Calculated properties

compound & space group & system & theory & remark & result \\
\hline
second transition state in the aqueous cleavage of the Sn-O bond of Sn(CH3)(OH)2-OSn(OH)2CH3 (a cluster model of a tin-oxo resist) by NH3 & - & 3 further explicit waters, etchant at 1 mol/L, a path on which the metal first binds the new group; at this point: Sn-O breaks & B3LYP-D4/C-PCM & - & length of the Sn–O bond to the leaving group 2.961 Å; modulus of the imaginary frequency ωi 48 1/cm \\
C on O's site with added H near the interface of amorphous SiO2 on amorphous InGaZnO4 (model 2) & - & 1.9 Å into the amorphous InGaZnO4 from interface 1 & HSE06 hybrid DFT & one site in one model; includes a wider rearrangement of the stack; an unsure charge correction; the passivant doesn't stay bonded at the defect; binding against interstitial H probably comes from the glass's unlike sites, not an attraction; its depth differs with its charge; not checked against measurements & H dissociation energy to interstitial H 5.0 Å into a-InGaZnO₄, EF at mid-gap of a-InGaZnO₄ 0.34 eV \\
the reaction Ru(cymene)(tmm)* → Ru(cyclo[C(C(CH3)2)CHCHC(CH3)CHCH])(tmm)* + H* on Ru(0001) precovered with 7.5 CO per nm² & - & 1.59 nm² cell, cymene: p-cymene, tmm: trimethylenemethane & harmonic transition-state theory on RPBE//rev-vdW-DF2 & the barrier may be far too high, as the path may not begin at the reactant's lowest pose; may be too fast, as any rise to the separated fragments isn't counted; the reactant is unbound in this method, so this means little & log10(kf/s⁻¹) at 200 °C -13.0; log10(kf/s⁻¹) at 300 °C -8.5; log10(kf/s⁻¹) at 400 °C -5.4 \\
beta-N₄Si₃ & - & pair made of a carbon substitutional on nitrogen and a vacancy on the nitrogen sublattice, first N site 3-coordinate by Si, mean 1.73 Å, second N site 3-coordinate by Si, mean 1.74 Å, spin-only moments 1 μB (charge +1) and 0 μB (charge 0), charge +1 in a higher-lying local minimum & HISS & one charge is never the lowest (negative U); one vibration describes it poorly; such values missed their lab check & Huang-Rhys parameter for charge state +1, from the relaxed geometry of charge state 0 35; ħω_eff, charge state q = +1, along the +1/0 configuration coordinate 27 meV; Huang-Rhys parameter for charge state 0, from the relaxed geometry of charge state +1 40; ħω_eff, charge state q = 0, along the +1/0 configuration coordinate 30 meV; full width at half maximum of the emission band at 0 K for electron capture at charge +1 0.44 eV \\
vitreous GeSe & - & reaction Ge-Se + H2 → Ge-H + H-Se of one molecule with one Ge-Se bond, scission of one 2.4 Å bond chosen for its low-energy product, with 4 Se around the attacked germanium and 2 Ge subtending 94° at the leaving selenium & rev-vdW-DF2 on r²SCAN+rVV10 geometries & not checked against measurements; a learned potential made the glass & encounter complex energy relative to the infinitely separated molecule and glass 0.22 eV \\
hydroxylated α-Al2O3(0001), with 15.3 bridging OH per nm² & - & reaction O-H* + Pt(acac)2 → O-Pt(acac)* + Hacac (first ligand exchange), 1.37 nm² cell & transition-state theory on HSE06-D3(BJ)//r²SCAN+rVV10 & r2SCAN+rVV10 missed its lab check on barriers & log10 of the rate constant (s⁻¹) for reaction from the adsorbed state at 100 °C -14.1; log10 of the rate constant (s⁻¹) for reaction from the adsorbed state at 200 °C -8.3; log10 of the rate constant (s⁻¹) for reaction from the adsorbed state at 300 °C -4.5; log10 of the rate constant (s⁻¹) for reaction from the adsorbed state at 400 °C -1.9 \\
W & Pm-3n & Ta on W's site, the lowest of the inequivalent sites & r2SCAN meta-GGA & not checked against measurements & dissolution energy of Ta, referenced to bulk Ta -0.30 eV \\
product complex of the gas-phase ligand exchange Cu(iPr-amd) + SiH2Cl2 → CuH + SiHCl2N(C(CH3)(NCH(CH3)2))(CH(CH3)2) & - & singlet; iPr-amd: N,N'-diisopropylacetamidinate & ωB97X-D3(BJ) & - & molar entropy at 298 K and 1 bar referenced to the isolated reactants -185.2 J/(mol K); Hirshfeld fragment charge (first reactant) 0.20 e \\
gaseous PH2Et & - & name: ethylphosphine & binary-encounter-Bethe (BEB) theory on G0W0 levels//ωB97X-D3(BJ) & not checked against measurements & energy of the electron-impact ionisation cross-section maximum 66 eV \\
pristine TaC(100) surface & - & etch step HF(g) → F (on 1 Ta) + H (on 1 C) (HF breaking its H-F bond), 1.29 nm² surface cell & RPBE//r²SCAN+rVV10 & not checked against measurements & initial-state adsorption energy E_ads (negative values indicate binding) -0.12 eV; reaction energy referenced to the separated reactants -0.85 eV \\
N₂OSi₂ & Cmc2₁, orthorhombic & pair made of a vacancy on the oxygen sublattice and a vacancy on the silicon sublattice, lowest-energy structure taken separately for each charge & r2SCAN meta-GGA & not checked against measurements & (-1/-2) charge transition level above the VBM 2.52 eV; pressure coefficient of the energy separation from the VBM up to the (-1/-2) level 33 meV/GPa; d[EC − ε(-1/-2)]/dP 34 meV/GPa \\
bare Rh(111) & - & ordered monolayer of the carboxylic acid C12H24O2 (R-COOH → RCOO* + ½ H2, R = undecyl), 5.36 molecules per nm², 1 per cell & BEEF-vdW on rev-vdW-DF2 geometries & this kind of calculation missed its lab check; such changes were mostly too negative & coating-induced work function change -1.54 eV \\